Crystal, Symmetry, Method, Effective mass of electrons [m_e]
silver(I) metaphosphate (AgPO3), Fd-3m, r2SCAN, 0.32